Compound; System; Theory; Remark; Transition level above valence band of amorphous InGaZn4O7 (+1/0) [eV]
interstitial H near the interface of amorphous Al2O3 on amorphous InGaZn4O7; 2.2 Å into the amorphous InGaZn4O7 from interface 1, bonded to 1 O at charge +1, bonded to 2 Ga at charge -1; HISS; "one site in one model; one charge is only metastable; the same calculation in HSE06 missed its lab check"; 6.24
V_O with 2 N substituting for 2 adjacent O, near the amorphous HfO2/amorphous InGaZn4O7 interface; a-InGaZn4O7 side of interface 1, d = 0.6 Å; TASK; "one site in one model; a metastable level in HSE06; the glass itself may hold the carrier; includes a wider rearrangement of the stack; the same calculation in HSE06 missed its lab check"; 0.64